At the PBEsol level, Cd5S4Se (Cm) ([010] axis strained uniaxially by +1.5%) shows an energy relative to the unstrained structure of 0.860 meV atom⁻¹ and a uniaxial tensile stress (negative in compression) of 0.727 GPa.